Calculated properties

Q: What does HISS give for O vacancy in a-InGaZnO$_4$ (quench rate 3 K/ps) (number of atoms: 168, sample index: 3) (remark: a learned potential made the glass; not checked against measurements)?
A: The +2/0 transition level depth below the conduction band edge, from the global-minimum site of each charge state is 0.12 eV.